{"compound": "CoSi2", "space_group": "Fm-3m", "system": "dissolved Ni, rich limits set by the pure elements or spontaneous vacancies, ignoring other compounds", "method": "PBEsol on r2SCAN geometries", "remark": "not checked against measurements", "equilibrium interstitial diffusion activation energy Q in the Co-rich limit, measured from its lowest-energy site [eV]": 2.90, "equilibrium interstitial diffusion activation energy Q in the Si-rich limit, measured from its lowest-energy site [eV]": 3.70}
{"compound": "amorphous InGaZnO4", "system": "In atom (with a share of the trapped electrons; neighbours O at 2.15, 2.16, 2.27 and 2.43 Å; nearest metal Zn at 2.94 Å; 1.88 Å from the defect) at an O vacancy (charge 0; the missing O was bonded to 1 In and 2 Zn; nearest metals Zn at 1.9 Å, In at 1.9 Å, Zn at 2.3 Å, Ga at 2.8 Å and Ga at 3.0 Å)", "method": "LAK on r2SCAN geometries", "remark": "such values missed their lab check, which had only other elements; a learned potential made the glass", "¹¹⁵In quadrupole coupling C_Q (eQV_zz/h) [MHz]": 181, "quadrupolar asymmetry": 0.69}
{"compound": "the gas-phase dissociation HfCl2(NEtMe)⁻ → HfCl2⁻ + NEtMe", "method": "ωB97M-V//ωB97X-D3(BJ)", "remark": "not checked against measurements", "0 K dissociation energy [eV]": 3.50}
{"compound": "the second transition state in the aqueous cleavage of the In-P bond of In(OH)2(H2O)-PH2 (a cluster model of InP) by HCl", "system": "3 further explicit waters, etchant at 1 mol/L, its parts already together, a path on which the metal first binds the new group; at this point: H transfer", "method": "B3LYP-D4/C-PCM", "d(In–P) for the bond to the leaving group [Å]": 2.533, "modulus of the imaginary frequency ωi [cm-1]": 1093}
{"compound": "a-InZnO (In:Zn = 2:1)", "system": "In atom (bonded to 6 O at 2.15 to 2.34 Å), defect-free, melt-quenched sample 2", "method": "HSE06 on r2SCAN geometries", "remark": "such values missed their lab check, which had only other elements; a learned potential made the glass", "¹¹⁵In quadrupole coupling C_Q (eQV_zz/h) [MHz]": -143}
{"compound": "reaction Co(tmeda)Cl2* + H* → Co(tmeda)Cl* + HCl* on Co/Si-terminated CoSi(100)", "system": "tmeda: tetramethylethylenediamine", "method": "rev-vdW-DF2", "remark": "this method puts whole depositions too far uphill", "reaction energy relative to isolated adsorbed species, without coadsorbate interactions [eV]": 1.15}
{"compound": "a-SiO2 (4.1 OH/nm²)", "system": "trimethylaluminium adsorbed on a full inhibitor layer of (dimethylamino)trimethylsilane (bound by SiMe3(NMe2) + H* → SiC3H9* + C2H7N; 2.8 per nm²), less one molecule per cell,, cell footprint 1.45 nm²", "method": "transition-state theory on optB88-vdW//r2SCAN+rVV10", "remark": "not checked against measurements; one patch of a glass that a learned potential made; the slab has a lower form; with estimated vibrations", "Arrhenius activation energy of molecular desorption at 250 °C [eV]": 0.94, "log10 k_des (k_des in s⁻¹) for desorption of the intact molecule at 150 °C": 7.9, "log10 k_des (k_des in s⁻¹) for desorption of the intact molecule at 250 °C": 10.1, "log10 k_des (k_des in s⁻¹) for desorption of the intact molecule at 350 °C": 11.5}
{"compound": "S at the coincidence boundary between Ir (111) and Ti (0001)", "system": "one solute per 1.02 nm² of interface, lattice-matched at 16:13 surface cells with a 13.9° twist, mismatch strain of 2.7% and 2.7% taken up by Ti", "method": "r2SCAN", "remark": "this method missed its lab check; an idealized interface, with no sites tried inside the Ti; the interface's composition is only metastable; a lower structure may exist; a lower, rearranged form isn't counted; the conductor would break within itself first", "solute-induced change in the work of separation per solute atom in the Rice-Wang model, solute on the Ir side after fracture (negative = embrittling) [eV]": -3.46, "segregation-induced change in ideal work of fracture per unit area, solute ending up on the Ir fracture surface [J/m^2]": -0.54}
{"compound": "C2H6 adsorbed on C54-TiSi2(111) with Si termination", "method": "rev-vdW-DF2", "remark": "this method missed its lab check", "binding energy to the surface (negative if bound) [eV]": -0.22, "formation energy (reference species: CH4(g), H2(g)) [eV]": 0.50}
{"compound": "Si(100)-(2×1), with one OH and one H on each dimer, and every OH on the same side of the row", "system": "Hf atom (in Cl2Hf; bonded to 2 Cl, and to 2 O of the surface) of the adsorbed product of the step O-H* + O-HfCl3* → (O)2HfCl2* + HCl (earlier: HfCl4 binds at O-H and loses Cl as HCl), coverage 0.85 per nm²", "method": "r2SCAN ΔSCF on r2SCAN+rVV10 geometries", "remark": "not checked against measurements; the product may have lower forms; less sure for a transition metal in a compound", "initial-state term of ΔEB(Hf 4f7/2) relative to Hf attached to 4 Cl in HfCl4 gas [eV]": -1.31}
{"compound": "a-HfO2 (6.7 OH/nm²)", "system": "reaction O-[C4H12NSi]* + Hf(NMe2)4 → O-Hf(NMe2)3* + [C4H12NSi]NMe2 (Hf(NMe2)4 = tetrakis(dimethylamido)hafnium) at a full inhibitor layer of bis(dimethylamino)dimethylsilane (bound by SiMe2(NMe2)2 + H* → SiC4H12N* + C2H7N; 1.7 per nm²), cell footprint 1.19 nm²", "method": "ωB97M-V//r2SCAN+rVV10", "remark": "not checked against measurements; one patch of a glass that a learned potential made; other bonds change too", "energy change of reaction from isolated reactants to adsorbed products [eV]": -0.23, "ΔE, separated reactants → separated products [eV]": -0.40}
{"compound": "gas-phase VS2 fragmenting into VS and atomic sulfur", "method": "B2GP-PLYP-D3(BJ)//ωB97X-D3(BJ)", "remark": "not checked against measurements; spin-contaminated", "BDE at 0 K [eV]": 4.20}
{"compound": "splitting of molecularly adsorbed P2 into 2 P adatoms on Al/Co-terminated CoAl(110)", "method": "harmonic transition-state theory on optB88-vdW//rev-vdW-DF2", "remark": "the same calculation in rev-vdW-DF2 missed its lab check on barriers; the saddle has no imaginary mode on a rigid slab", "log10 k_fwd (s⁻¹) at 200 °C": 11.1, "log10 k_fwd (s⁻¹) at 300 °C": 11.4, "log10 k_fwd (s⁻¹) at 400 °C": 11.6, "log10 of the backward rate constant in site⁻¹ s⁻¹ at 300 °C and unit coverages": 4.9}
{"compound": "the gas-phase dissociative electron attachment e⁻ + Ag(PH3) → Ag⁻ + PH3", "method": "r2SCAN-D4//ωB97X-D3(BJ)", "remark": "not checked against measurements", "thermodynamic threshold (T = 0 K) [eV]": -0.90}
{"compound": "solid Al(hfac)3", "system": "molecular solid, P21/c, 4 f.u. per primitive cell, assumed isostructural with the chromium analogue", "method": "rev-vdW-DF2", "⟨Al–O⟩ [Å]": 1.895, "nearest F–C distance between neighboring molecules [Å]": 2.95, "nearest F–H distance between neighboring molecules [Å]": 2.43, "shortest intermolecular F···F distance [Å]": 2.75, "nearest Al–F distance between neighboring molecules [Å]": 4.01}
{"compound": "gas-phase dissociative electron attachment e⁻ + InMe2(OH) → InMe(OH)⁻ + CH3", "method": "PBE0-D3(BJ)//ωB97X-D3(BJ)", "remark": "not checked against measurements", "thermodynamic threshold (T = 0 K) [eV]": 0.98}